First-principles data

Q: What does HSE06 give for In₂Rh₂O₇ [Fd-3m, cubic]?
A: The magnitude of the largest Rh magnetic moment within atomic spheres is 0.60 Bohr magnetons.